{"formula": "trigonal YOF", "case": "substitutional B on the F site", "xc": "r2SCAN meta-GGA", "distance from the B atom to its nearest neighbour, O (charge +4) [Å]": 1.39, "displacement of the B atom from the lattice site (charge +4) [Å]": 1.52, "distance from the B atom to its nearest neighbour, O (charge +2) [Å]": 1.41, "displacement of the B atom from the lattice site (charge +2) [Å]": 0.89, "distance from the B atom to its nearest neighbour, Y (charge -3) [Å]": 2.24, "displacement of the B atom from the lattice site (charge -3) [Å]": 0.04}
{"formula": "amorphous HfO2 surface at a coverage of 6.7 OH per nm²", "case": "C atom (bonded to 2 H, O and C) of intact adsorbed SiMe3(OEt), at a coverage of 0.84/nm²", "xc": "r²SCAN on r²SCAN+rVV10 geometries", "remark": "one small patch, and a learned potential made the glass", "Bader charge of C (ground state) [e]": 0.45, "Bader charge of C (with the core hole, counting its charge) [e]": -0.61, "adsorbate's gain of Bader electrons with the core hole (which overstates the charge transfer)": 0.11}
{"formula": "surface reaction Si2H6(a) → SiH3SiH2(a) + H(a) on the Si termination of CoSi2(111) in the presence of 16.1 preadsorbed Si atoms per nm²", "case": "surface cell area 1.12 nm²", "xc": "optB88-vdW//rev-vdW-DF2", "remark": "the same calculation in rev-vdW-DF2 missed its lab check on clean surfaces' barriers; the clean surface's value is doubtful; it binds differently on the clean surface", "energy of the transition state less that on the clean surface, both relative to the gas [eV]": 0.65}
{"formula": "gas-phase oxidative addition Ir(acac)(CO)2 + N2H4 → Ir(acac)(NH2)2(CO)2", "case": "acac: acetylacetonate", "xc": "PW6B95-D3(BJ)//ωB97X-D3(BJ)", "remark": "the same calculation in ωB97M-V missed its lab check on activation energies; spin-contaminated", "activation enthalpy at 298 K (from separated reactants, singlet path) [kJ/mol]": 198.5}
{"formula": "reaction Ru(Me-amd)(CO)2* → Ru(Me-amd)(CO)* + CO* on Ru(0001)", "case": "Me-amd: N,N'-dimethylacetamidinate", "xc": "rev-vdW-DF2", "remark": "this method missed its lab check", "activation barrier from the adsorbed reactant [eV]": 0.51}
{"formula": "amorphous InGaZnO4 with 6.9 OH per nm²", "case": "Cl atom (bonded to Zn; accepting 2 H bonds from O) of intact adsorbed ZnCl2, coverage 0.86 per nm²", "xc": "PBEsol ΔSCF on r²SCAN+rVV10 geometries", "remark": "its lab check passed, but had no case like this; one small patch, and a learned potential made the glass; the surface is metastable, as it has a lower form; a bond of the surface opens", "core-level Cl 2p3/2 binding energy (from the vacuum level of the adsorbate-free surface, calibrated to one measured line) [eV]": 203.66}
{"formula": "SiO2 (amorphous, Si:OH = 6:1, model formula Si36O75H6)", "case": "one Ar atom, at the minimum-energy site of one simulation cell, centre 3.38 Å from the closest atom of the guest-free glass, closest contact Ar···O = 3.40 Å", "xc": "PBE0-D3(BJ) on r²SCAN+rVV10 geometries", "remark": "not checked against measurements; the glass is a bond-switching model", "solution energy (from the free gas, negative if bound) [eV]": -0.27}
{"formula": "cubic ScAl3", "sg": "Pm-3m", "case": "substitutional Mo on the Sc site", "xc": "PBEsol + defect scattering theory", "remark": "not checked against measurements", "residual resistivity in the dilute limit [μΩ cm per at.%]": 13.8}
{"formula": "a 3-layer stack of WSe2 in AbA CaC AcA stacking", "case": "sites lettered from the bottom, anions in capitals", "xc": "DFT-LDA", "remark": "not checked against measurements", "lattice constant (fixed at the lone layer's) [Å]": 3.252, "electrostatic potential step (vacuum above minus below) [mV]": 65.9, "out-of-plane 2D polarization (positive upward) [pC/m]": 0.583}
{"formula": "the transition state of the gas-phase protolysis RhCp(CO)2 + HI → RhI(CO)2 + CpH", "case": "singlet path", "xc": "ωB97X-D3(BJ)", "Rh-C distance (breaking bond) [Å]": 2.25, "Rh-C Mayer bond order (breaking bond)": 1.66, "H-I distance (breaking bond) [Å]": 2.03, "H-I Mayer bond order (breaking bond)": 0.48, "Rh-I distance (forming bond) [Å]": 3.61, "Rh-I Mayer bond order (forming bond)": 0.13}
{"formula": "surface decomposition of SiClN(CH3)2* to SiN(CH3)2* + Cl* on the Si termination of tetragonal-phase MoSi2(112)", "xc": "RPBE//rev-vdW-DF2", "activation barrier from the adsorbed reactant [eV]": 0.42}
{"formula": "gas-phase reaction PMe2(SiH3) → PMe2 + SiH3", "xc": "a collision-limit estimate on r²SCAN-D4//PBE0-D3(BJ)", "remark": "not checked against measurements", "log10 of an upper bound on the high-pressure rate constant in s⁻¹ (200 °C)": -10.8, "log10 of an upper bound on the high-pressure rate constant in s⁻¹ (300 °C)": -5.8, "log10 of an upper bound on the high-pressure rate constant in s⁻¹ (400 °C)": -2.3}
{"formula": "Rh/graphene (single adatom)", "xc": "r²SCAN+rVV10", "distance to the nearest C atom (at its lowest site) [Å]": 2.28, "height above the clean surface's outermost atom (at its lowest site) [Å]": 1.79, "Bader charge (at its lowest site) [e]": 0.33, "magnitude of its Hirshfeld spin moment (at its lowest site) [μB]": 0.89}
{"formula": "tmeda adsorbed on Al/Co-terminated CoAl(110)", "case": "tmeda: tetramethylethylenediamine", "xc": "detailed balance with unit sticking on optB88-vdW//rev-vdW-DF2", "remark": "the same calculation in rev-vdW-DF2 missed its lab check on binding energies", "log10 of the desorption rate constant in s⁻¹ (200 °C)": 3.8, "log10 of the desorption rate constant in s⁻¹ (300 °C)": 6.4, "log10 of the desorption rate constant in s⁻¹ (400 °C)": 8.1}
{"formula": "gallium zinc oxide (amorphous, 1 Ga per 5 Zn)", "case": "Zn atom (bonded to 4 O; 2.60 Å from the defect) at interstitial H (charge -1; as a hydroxyl; nearest metals Zn at 2.5 Å, Zn at 2.5 Å, Zn at 2.6 Å, Zn at 2.6 Å and Zn at 3.1 Å)", "xc": "HSE06 on r²SCAN geometries", "remark": "such values missed their lab check; a learned potential made the glass; metals trap two of the electrons, and in HSE06 such forms are almost never as stable as charge +1; includes a lasting rearrangement of the glass", "quadrupole coupling C_Q of ⁶⁷Zn [MHz]": 29.0}
{"formula": "Σ77 (8-23)[11-2] symmetric tilt grain boundary in CsCl-type IrAl", "xc": "DFT (PBEsol)", "remark": "not checked against measurements", "grain boundary energy [J/m²]": 1.559}
{"formula": "diamond cubic Si", "sg": "Fd-3m", "case": "Ge on Si's site next to interstitial N, charge 0, spin 1/2, about Cs symmetry, nucleus: Si with 1 N at 1.76 Å, 2 Si at 2.33 Å and 1 Ge at 2.49 Å, 3.0 Å from the atom with the most spin", "xc": "PBEsol on HSE06 geometries", "remark": "the isotropic part lacks core polarization", "isotropic ²⁹Si hyperfine coupling a [MHz]": -56.8, "axial ²⁹Si hyperfine coupling b (A∥ = a + 2b) [MHz]": -1.25}
{"formula": "gas-phase ion-pair formation e⁻ + Ir(C5Me5) → Ir⁻ + C5Me5⁺ + e⁻", "xc": "B2GP-PLYP-D3(BJ)//ωB97X-D3(BJ)", "remark": "not checked against measurements; a ground state's spin is unsure", "thermochemical threshold energy at 0 K [eV]": 8.58}
{"formula": "WCp2H2 adsorbed on hydroxylated α-Al2O3(0001), with 15.3 bridging OH per nm²", "case": "adsorbed as the whole molecule, 0.73 per square nanometre", "xc": "ωB97M-V//r²SCAN+rVV10", "remark": "not checked against measurements", "adsorption energy (negative if bound) [eV]": -1.01}
{"formula": "Si-substituted Pca2₁ Hf0.5Zr0.5O2, 6.25% of cation sites", "case": "film constrained in plane to the (111) net of the polar phase, biaxially strained by -2%, own lowest-energy orientation, alloy modeled by one Hf15Zr15Si2O64 SQS", "xc": "r²SCAN+rVV10", "volume per cation site [Å³]": 32.76, "mean in-plane stress (positive if tensile) [GPa]": -6.6}
{"formula": "gas-phase reaction Mg(dmp)2 → Mg(dmp) + dmp", "case": "dmp: 3-dimethylaminopropyl", "xc": "a collision-limit estimate on ωB97M(2)//PBE0-D3(BJ)", "remark": "not checked against measurements", "log10 of an upper bound on the high-pressure rate constant in s⁻¹ (200 °C)": -14.2, "log10 of an upper bound on the high-pressure rate constant in s⁻¹ (300 °C)": -8.0, "log10 of an upper bound on the high-pressure rate constant in s⁻¹ (400 °C)": -3.6}
{"formula": "bare Ru(0001) versus amorphous HfO2 with 6.7 OH per nm²", "case": "initial uptake of tricarbonyl(trimethylenemethane)ruthenium after the inhibitor butylphosphonic acid (100 Pa; a layer with a one-molecule gap in each cell wherever it stays), precursor at 10 Pa", "xc": "transition-state theory on optB88-vdW//r²SCAN+rVV10 (no better than guessing on published processes)", "remark": "r2SCAN+rVV10 missed its lab check on sticking probabilities; first steps on ideal surfaces, not a film's selectivity; one patch of a glass that a learned potential made; the limits are for a further step that takes 1 s or no time; this approach missed its lab check on selectivity; uptake on HfO2 may be too high; uptake on Ru(0001) is rough", "lower limit of log10 of the uptake rate on Ru(0001) over that on HfO2 (150 °C)": -17.8, "lower limit of log10 of the uptake rate on Ru(0001) over that on HfO2 (250 °C)": -14.3, "upper limit of log10 of the uptake rate on Ru(0001) over that on HfO2 (150 °C)": -14.5, "upper limit of log10 of the uptake rate on Ru(0001) over that on HfO2 (250 °C)": -9.2}
{"formula": "gas-phase reaction SrF2 → SrF + F", "xc": "a collision-limit estimate on ωB97M(2)//PBE0-D3(BJ)", "remark": "not checked against measurements", "log10 of an upper bound on the high-pressure rate constant in s⁻¹ (200 °C)": -45.7, "log10 of an upper bound on the high-pressure rate constant in s⁻¹ (300 °C)": -35.0, "log10 of an upper bound on the high-pressure rate constant in s⁻¹ (400 °C)": -27.4}
{"formula": "methylated amorphous SiO2 (a model of SiOCH), with 2.8 Si-CH3 and 1.4 OH per nm²", "case": "(1-ethyl-1,4-cyclohexadiene)(ethylbenzene)ruthenium adsorbed on a full inhibitor layer of bis(dimethylamino)dimethylsilane (bound by SiMe2(NMe2)2 + H* → SiC4H12N* + C2H7N; 0.7 per nm²), 1.45 nm² cell, gas at 10 Pa", "xc": "transition-state theory on HSE06-D3(BJ)//r²SCAN+rVV10", "remark": "not checked against measurements; one patch of a glass that a learned potential made; the slab may have a lower form; with estimated vibrations", "log10 of the equilibrium fractional coverage by the intact molecule, ignoring reactions (250 °C)": -8.4}
{"formula": "gas-phase dissociative ionization e⁻ + W(OMe)2 → W(OMe)⁺ + OCH3 + 2 e⁻", "xc": "B2GP-PLYP-D3(BJ)//ωB97X-D3(BJ)", "remark": "not checked against measurements; a ground state's spin is unsure", "thermochemical threshold energy at 0 K [eV]": 12.37}
{"formula": "the aqueous cleavage of the Si-C bond of Si(OH)3-CH2SiH3 (a cluster model of SiC or SiCO) by HF", "case": "no further explicit waters, etchant at 1 mol/L, associative path", "xc": "ωB97M-V/C-PCM//B3LYP-D4", "remark": "this method missed its lab check; the change with temperature is unreliable", "log10 of the Eyring rate per bond in s⁻¹ (80 °C, 1 mol/L of etchant)": -11.8}
{"formula": "non-crystalline In–Ga–Zn oxide with [In]:[Ga]:[Zn] = 5:1:6", "case": "Zn atom (bonded to 4 O; 1.91 Å from the defect) at an O vacancy (charge +2; the missing O was bonded to 2 In and 2 Zn; nearest metals Zn at 1.9 Å, In at 2.2 Å, In at 2.3 Å, Zn at 2.6 Å and Ga at 3.2 Å)", "xc": "r2SCAN meta-GGA", "remark": "such values missed their lab check; a learned potential made the glass", "quadrupole coupling C_Q of ⁶⁷Zn [MHz]": 18.7, "field-gradient asymmetry η": 0.28}
{"formula": "metathesis reaction TiI4 + Si2H6 → TiHI3 + SiH3SiH2I in the gas phase", "xc": "transition-state theory with Eckart tunneling on ωB97M-V//ωB97X-D3(BJ)", "remark": "not checked against measurements", "log10 of the reaction probability per collision (100 °C, high-pressure limit)": -19.9, "log10 of the reaction probability per collision (200 °C, high-pressure limit)": -16.8, "log10 of the reaction probability per collision (300 °C, high-pressure limit)": -14.7, "log10 of the reaction probability per collision (400 °C, high-pressure limit)": -13.3}
{"formula": "the reaction 3 MoOCl4(g) + SiCl4(g) + 11 H2(g) → Mo3Si(s) + 16 HCl(g) + 3 H2O(g)", "xc": "r²SCAN+rVV10//rev-vdW-DF2", "remark": "this method missed its lab check, putting depositions too far uphill", "electronic reaction energy [eV]": 3.84, "reaction free energy with each gas at 1 bar (200 °C) [eV]": 1.13, "reaction free energy with each gas at 1 bar (300 °C) [eV]": 0.45, "reaction free energy with each gas at 1 bar (400 °C) [eV]": -0.21}
{"formula": "wurtzite ZnO", "case": "substitutional Si on the Zn site paired with a Zn-site vacancy, energetically preferred configuration in each charge state", "xc": "DD-r²SCAN", "remark": "not checked against measurements", "transition level above valence band (+1/0) [eV]": 1.04, "pressure coefficient of the transition level's height above the valence band (+1/0) [meV/GPa]": -18, "pressure coefficient of the transition level's depth below the conduction band (+1/0) [meV/GPa]": 34}
{"formula": "electron-impact ion-pair formation from gas-phase TaCl4(NSi2H6) yielding TaCl4⁻ and rearranged NSi2H6⁺", "xc": "B2GP-PLYP-D3(BJ)//ωB97X-D3(BJ)", "remark": "not checked against measurements; a ground state's spin is unsure", "thermochemical threshold energy at 0 K [eV]": 8.18}
{"formula": "amorphous-phase HfOF2", "case": "reaction HfCl2* + F* + SiCl4(g) → HfCl3* + SiFCl3(g) at a top Hf atom (originally bonded to 6 F), 1.39 nm² surface cell", "xc": "ωB97M-V//r²SCAN+rVV10", "remark": "not checked against measurements; one site of one small amorphous model", "reaction energy of the ligand's uptake [eV]": -0.23}